Calculated properties

amorphous-phase InGaZnO₄, O atom (neighbours Ga at 1.88 Å (which has 4 O), Zn at 2.02 Å (3 O), Zn at 2.06 Å (5 O), In at 2.34 Å (3 O); 2.62 Å from the defect) at an O vacancy (charge 0; the missing O was bonded to 1 In, 1 Ga and 1 Zn; nearest metals In at 1.6 Å, Ga at 1.6 Å, Zn at 2.7 Å, Zn at 3.1 Å and Ga at 3.4 Å) by HSE06 ΔSCF on r²SCAN geometries (remark: not checked against measurements; a learned potential made the glass) → ΔEB(O 1s) with respect to the pristine-film O average 0.30 eV
dehydrated a-SiO₂ (strained, exposed Si sites, 1.4 free OH nm⁻²), O atom (in C3H7O; bonded to C, and to Si of the surface; accepting an H bond from O) of reacted iPrOH (split into C3H7O (on Si) and H (on O)), coverage = 0.69/nm2 by HSE06 ΔSCF on r²SCAN+rVV10 geometries (remark: not checked against measurements; one small patch, and a learned potential made the glass; the surface is metastable, as it has a lower form; other products may be lower) → core-level O 1s binding-energy shift (relative to O bonded to H and C in gaseous iPrOH) -0.28 eV
monoclinic HfO2(010) between TiN(001) electrodes with 3.7 more O per nm², O atom (bonded to 1 Ti at 1.95 Å and 2 Hf at 2.12 to 2.21 Å; 3.1 Å from the defect's centre; 2.1 Å into the monoclinic HfO2(010) from the electrode's outer plane) at C on N's site (in the electrode's outer plane) in a stack by r²SCAN ΔSCF (remark: atoms' shifts narrowly missed their lab check; one small model of the interface) → ΔBE (O 1s, same atom, with defect minus without) -0.02 eV
HfO₂ on Si(001) with an interfacial SiO₂ layer, O atom (bonded to 2 Si at 1.65 to 1.66 Å with an angle of 139°; 2.6 Å from the defect's centre; 2.9 Å into the amorphous SiO2 from the Si/SiO2 interface at the channel's upper face) at an O vacancy (charge 0; 2.2 Å into the amorphous SiO2 from the Si/SiO2 interface at the channel's upper face) in a stack by r²SCAN ΔSCF on HSE06 geometries (remark: atoms' shifts narrowly missed their lab check; one small model of the interface) → O 1s core-level shift (CLS) referenced to the mean binding energy within the a-SiO₂ on the channel's upper side in the absence of the defect -0.38 eV
amorphous oxide of Ga and Zn in the atomic ratio 2:1, O atom (neighbours Ga at 1.81 Å (which has 4 O), Ga at 1.84 Å (4 O), Zn at 2.04 Å (4 O)), no defects, quench #1 by r²SCAN ΔSCF (remark: not checked against measurements; a learned potential made the glass) → ΔEB(O 1s) with respect to the pristine-film O average 0.09 eV
amorphous multicomponent oxide with In, Ga and Zn cations in a mole ratio of 3:1:2, O atom (neighbours Zn at 1.91 Å (which has 4 O), In at 2.04 Å (5 O), In at 2.11 Å (5 O)), no defects, quench #5 by LAK ΔSCF on r²SCAN geometries (remark: not checked against measurements; a learned potential made the glass) → ΔEB(O 1s) with respect to the pristine-film O average -0.41 eV
TiN(001)–amorphous Al₂O₃–TiN(001) junction, O atom (bonded to 3 Al at 1.76 to 1.92 Å; 4.1 Å into the amorphous Al2O3 from the electrode's outer plane) in a stack by r²SCAN ΔSCF (remark: atoms' shifts narrowly missed their lab check; one small model of the interface; the stack has a lower, rebuilt form; the shift's zero is unsure by a few tenths of an eV) → O 1s XPS chemical shift referenced to the average binding energy of amorphous Al₂O₃ sites 3 to 5.5 Å from the metal -0.48 eV
a-HfO₂ on a-In₃GaZn₂O₈, O atom (bonded to 1 Sn at 2.06 Å, 1 Zn at 2.22 Å and 2 In at 2.25 to 2.40 Å; bonded to the added Sn; 4.5 Å into the amorphous In3GaZn2O8 from the interface) at Sn on In's site with added H (charge +2; 4.4 Å into the amorphous In3GaZn2O8 from the interface) in a stack by r²SCAN ΔSCF on HSE06 geometries (remark: atoms' shifts narrowly missed their lab check; one small model of the interface) → O 1s core-electron binding energy shift (ΔCEBE), zeroed at the interior average of the amorphous In₃GaZn₂O₈ film without the defect 0.57 eV
amorphous oxide of In and Zn in the atomic ratio 1:1, O atom (of a hydroxyl; neighbours Zn at 2.13 Å (which has 4 O), In at 2.19 Å (6 O), In at 2.20 Å (6 O); H at 1.010 Å; 1.01 Å from the defect) at interstitial H (charge +1; as a hydroxyl; nearest metals Zn at 2.4 Å, Zn at 2.6 Å, In at 2.6 Å, In at 2.8 Å and In at 3.0 Å) by r²SCAN ΔSCF (remark: a learned potential made the glass; without the cell's charged background, about 0.2 eV higher per unit of positive charge) → ΔEB(O 1s) with respect to the pristine-film O average 1.37 eV
amorphous HfO2 with 6.7 OH per nm², O atom (in CHO2; bonded to C, and to Hf of the surface; one of 2 alike) of reacted HCOOH (split into CHO2 (on Hf) and H (on O)), coverage 0.84 per nm² by PBEsol ΔSCF on r²SCAN+rVV10 geometries (remark: not checked against measurements; one small patch, and a learned potential made the glass; other products may be lower) → O 1s binding energy minus that of O bonded to C in gaseous HCOOH -2.58 eV
amorphous oxide of In and Ga in the atomic ratio 1:1, O atom (neighbours In at 2.12 Å (which has 5 O), In at 2.17 Å (6 O), In at 2.20 Å (6 O), In at 2.30 Å (6 O)), no defects, quench #3 by LAK ΔSCF on r²SCAN geometries (remark: not checked against measurements; a learned potential made the glass) → ΔEB(O 1s) with respect to the pristine-film O average -0.12 eV
Al₂O₃ film on the Al₀.₂₅Ga₀.₇₅N(0001) substrate, O atom (bonded to 3 Al at 1.72 to 1.93 Å; 3.0 Å from the defect's centre; 5.4 Å into the amorphous Al2O3 from the interface at the Ga face (0001) of Al0.25Ga0.75N) at an O vacancy (charge +2; 4.8 Å into the amorphous Al2O3 from the interface at the Ga face (0001) of Al0.25Ga0.75N) in a stack by HSE06 ΔSCF (remark: atoms' shifts narrowly missed their lab check; one small model of the interface; the glass has partly ordered; includes a wider rearrangement of the stack) → O 1s core-electron binding energy shift (ΔCEBE), zeroed at the interior average of the amorphous Al₂O₃ film without the defect 1.74 eV
hafnon (HfSiO₄), Vac_Hf, charge 0, atom: O with 1 O at 1.49 Å, 1 Si at 1.71 Å and 1 Hf at 2.35 Å, 2.3 Å from the defect by PBEsol ΔSCF on r²SCAN geometries (remark: such values missed their lab check; less sure, as charge may have moved towards the hole) → O 1s binding energy shift with respect to the pristine bulk 2.13 eV
SiO₂-covered Si(001) strained by 1.5% in biaxial compression, O atom (bonded to 2 Si at 1.61 to 1.68 Å with an angle of 131°; 3.1 Å from the defect's centre; 1.5 Å into the amorphous SiO2 from the interface) at a Si dangling bond (backed by three Si, a centre of the Pb family) (charge -1; 0.7 Å into the Si from the interface) in a stack by r²SCAN ΔSCF on HSE06 geometries (remark: atoms' shifts narrowly missed their lab check; one small model of the interface) → ΔBE (O 1s, same atom, with defect minus without) -0.67 eV
N-incorporated SiO₂ on the polar surfaces of 4H-SiC, O atom (bonded to 2 Si at 1.61 to 1.62 Å with an angle of 144°; 4.7 Å from the defect's centre; 3.2 Å into the amorphous SiO2 from the interface at the Si face (0001) of 4H-SiC) at an O vacancy (charge 0; 5.4 Å into the amorphous SiO2 from the interface at the Si face (0001) of 4H-SiC) in a stack by r²SCAN ΔSCF on HSE06 geometries (remark: atoms' shifts narrowly missed their lab check; one small model of the interface) → O 1s core-electron binding energy shift (ΔCEBE), zeroed at the interior average of the amorphous SiO₂ film without the defect -0.18 eV
Al2O3 on GaN(0001), O atom (bonded to 3 Al at 1.72 to 1.89 Å; 3.7 Å from the defect's centre; 2.9 Å into the amorphous Al2O3 from the interface at the Ga face (0001) of GaN) at an O vacancy (charge 0; 2.7 Å into the amorphous Al2O3 from the interface at the Ga face (0001) of GaN) in a stack by PBEsol ΔSCF on HSE06 geometries (remark: atoms' shifts narrowly missed their lab check; one small model of the interface; the glass has partly ordered) → ΔBE (O 1s, same atom, with defect minus without) -0.03 eV, O 1s core-level shift in the initial-state approximation, with respect to the same atom in the absence of the defect 0.00 eV, final-state relaxation contribution to the O 1s BE shift vs. the same atom with no defect -0.03 eV
amorphous Ga2O3, O atom (of a hydroxyl; neighbours Ga at 1.85 Å (which has 4 O), Ga at 2.16 Å (5 O); H at 0.985 Å; 0.99 Å from the defect) at an O vacancy holding two H (charge +2; as one H on metal and a hydroxyl; the missing O was bonded to 3 Ga; nearest metals Ga at 1.8 Å, Ga at 1.8 Å, Ga at 2.6 Å, Ga at 3.1 Å and Ga at 3.5 Å) by LAK ΔSCF on r²SCAN geometries (remark: a learned potential made the glass; without the cell's charged background, about 0.2 eV higher per unit of positive charge) → ΔEB(O 1s) with respect to the pristine-film O average 1.44 eV
amorphous multicomponent oxide with In, Ga and Zn cations in a mole ratio of 1:3:6, O atom (of those within 4 Å) whose 1s level changes most at an O vacancy holding one H (charge -1; with two electrons trapped on metals) by HSE06 ΔSCF on r²SCAN geometries (remark: not checked against measurements; a learned potential made the glass; without the cell's charged background, about 0.2 eV higher per unit of positive charge; some sites may ionize in a larger cell; some sites aren't minima in HSE06; some sites include a lasting rearrangement of the glass; most sites are probably less stable than at charge +1) → mean O 1s binding energy of 12 sites minus that of all O atoms in the defect-free film -0.47 eV, O 1s core-level binding energy shift relative to the O average in the defect-free film (minimum over 12 sites) -1.17 eV, O 1s core-level binding energy shift relative to the O average in the defect-free film (maximum over 12 sites) 0.20 eV
amorphous multicomponent oxide with In, Ga and Zn cations in a mole ratio of 2:3:1, O atom (of a hydroxyl; neighbours Ga at 2.01 Å (which has 5 O), Ga at 2.10 Å (5 O), Ga at 2.17 Å (5 O); H at 0.969 Å; 0.97 Å from the defect) at an O vacancy holding two H (charge +2; as one H on metal and a hydroxyl; the missing O was bonded to 1 In and 2 Ga; nearest metals Ga at 2.0 Å, In at 2.0 Å, Ga at 2.5 Å, Zn at 3.5 Å and Ga at 3.5 Å) by r²SCAN ΔSCF (remark: a learned potential made the glass; without the cell's charged background, about 0.2 eV higher per unit of positive charge) → ΔEB(O 1s) with respect to the pristine-film O average 1.34 eV
amorphous multicomponent oxide with In, Ga and Zn cations in a mole ratio of 1:1:2, O atom (of a hydroxyl; neighbours Ga at 2.04 Å (which has 5 O), Zn at 2.12 Å (4 O), Zn at 2.16 Å (4 O); H at 0.969 Å; 0.97 Å from the defect) at interstitial H (charge -1; as a hydroxyl; nearest metals Ga at 2.3 Å, Zn at 2.4 Å, Zn at 2.5 Å, Zn at 2.5 Å and In at 3.1 Å) by LAK ΔSCF on r²SCAN geometries (remark: a learned potential made the glass; it may ionize in a larger cell; metals trap two of the electrons, and in HSE06 such forms are almost never as stable as charge +1; without the cell's charged background, about 0.2 eV higher per unit of positive charge) → ΔEB(O 1s) with respect to the pristine-film O average 2.00 eV
m-phase ZrO₂(010) film between TiN(001) contacts with 5.5 added oxygen atoms per square nanometer, O atom (bonded to 4 Zr at 2.13 to 2.34 Å; 4.5 Å into the monoclinic ZrO2(010) from the electrode's outer plane) in a stack by PBEsol ΔSCF on r²SCAN geometries (remark: atoms' shifts narrowly missed their lab check; one small model of the interface; the shift's zero is unsure by a few tenths of an eV) → EB − ⟨EB⟩ for O 1s (average taken in monoclinic ZrO₂(010), 3–5.5 Å from the metal) 0.31 eV, initial-state (IS) core-level shift ΔEIS of O 1s, with the mean binding energy 3 to 5.5 Å away from the metal in monoclinic ZrO₂(010) taken as zero 0.26 eV, O 1s binding-energy shift due to final-state screening, relative to the mean line in the monoclinic ZrO₂(010) at distances of 3 to 5.5 Å from the metal 0.05 eV
a-HfO₂ on a-InGaZnO₄, O atom (bonded to 3 Ga at 1.87 to 1.92 Å; 3.0 Å from the defect's centre; 4.6 Å into the amorphous InGaZnO4 from the interface) at an O vacancy (charge +2; 6.5 Å into the amorphous InGaZnO4 from the interface) in a stack by PBEsol ΔSCF on HSE06 geometries (remark: atoms' shifts narrowly missed their lab check; one small model of the interface) → ΔBE (O 1s, same atom, with defect minus without) 0.19 eV, O 1s core-level shift in the initial-state approximation, with respect to the same atom in the absence of the defect 0.19 eV, final-state relaxation contribution to the O 1s BE shift vs. the same atom with no defect 0.00 eV
amorphous oxide of Ga and Zn in the atomic ratio 1:5, O atom (neighbours Zn at 1.84 Å (which has 3 O), Zn at 1.89 Å (4 O), Zn at 1.94 Å (4 O); 2.89 Å from the defect) at an O vacancy (charge 0; the missing O was bonded to 1 Ga and 2 Zn; nearest metals Ga at 1.6 Å, Zn at 1.7 Å, Zn at 2.4 Å, Zn at 2.8 Å and Zn at 2.8 Å) by HSE06 ΔSCF on r²SCAN geometries (remark: not checked against measurements; a learned potential made the glass) → ΔEB(O 1s) with respect to the pristine-film O average -0.68 eV